Calculated properties

Ir(CH3C(O)CHC(CH2)O)(acac) adsorbed on Si-terminated IrSi(011) (axes b < a < c), acac: acetylacetonate; rev-vdW-DF2; d_min(Ir–Si), adsorbate Ir to surface Si 2.28 angstrom; d_min(Ir_ads-Ir_surf) 2.71 angstrom; d_min(C–Si), adsorbate C to surface Si 1.98 angstrom; d_min(O–Si), adsorbate O to surface Si 1.68 angstrom; d_min(C–Ir), adsorbate C to surface Ir 2.28 angstrom; r_max(C–C), adsorbate-internal bonds 1.55 angstrom